Calculated properties

* film of monoclinic Ca3V2O8(201) on tetragonal Cu2CdSnS4(103): r²SCAN+rVV10 with HSE06 band edges valence band step from Cu2CdSnS4 to Ca3V2O8 -2.99 eV, conduction band step from Cu2CdSnS4 to Ca3V2O8 0.94 eV
* Sb in place of Ge at the interface of Al(001) on Ge(001), 1.55×10¹⁴ per cm²: DFT-HSE06 (remark: an idealized interface; the same calculation in r2SCAN failed its lab check) electron Schottky barrier height 0.38 eV, Schottky barrier height to p-type material, φ_Bp 0.37 eV
* AlP0.125As0.875/Ga0.1875Al0.8125As heterojunction, pseudomorphic on GaAs(110): HSE06 with spin–orbit coupling conduction band step from AlP0.125As0.875 to Ga0.1875Al0.8125As 0.141 eV, valence band step from Ga0.1875Al0.8125As to AlP0.125As0.875 -0.167 eV, theoretical band gap of AlP0.125As0.875 1.987 eV, theoretical band gap of Ga0.1875Al0.8125As 1.961 eV
* Nd0.6Sc0.4O1.5 in contact with 4H-SiC: DFT-r2SCAN (remark: a learned potential made the glass) gate dielectric density 5.557 g/cc, ε_inf (insulator) 4.064
* TiAl2 on an InGaAs2(001) substrate: r²SCAN with HSE06 band edges (remark: this method failed its lab check) n-SBH -0.24 eV, p-SBH 0.76 eV
* tetragonal AgInS2(110) covered by tetragonal BaO2(110): r²SCAN+rVV10 W_sep 0.64 J m-2, closest atomic contact across the interface 2.12 Å, interface dipole potential -2.57 eV
* Si0.7Ca0.3O1.7 in contact with GaAs: DFT-r2SCAN (remark: a learned potential made the glass; this method failed its lab check) gate dielectric density 2.400 g/cc, ε_inf (insulator) 2.329
* largely disordered Tc3Ba–Al2O3 interface, with 7 interfacial O atoms per nm²: DFT-r2SCAN (remark: a learned potential made the glass; this method failed its lab check) effective gate work function φ_m,eff 3.113 eV